Computed values

BaZrO3 (I4/mcm), -1% uniaxial strain along [001] / vdW-DF-cx / calculated band gap 3.25 eV [experimental value: unstrained BaZrO3 (cubic perovskite, Pm-3m): band gap = 5.3 eV]
ordered Ga0.75Al0.25Sb (Amm2), under an applied pressure of 1.5 GPa / WC / calculated band gap 0.27 eV
rutile tin dioxide / r2SCAN / calculated band gap 1.67 eV [experimental value: band gap = 3.6 eV (n-type)]
PtCo2Fe (P2/m), sheared by +2.25% between the [010] and [100] axes / LDA / calculated band gap 0.00 eV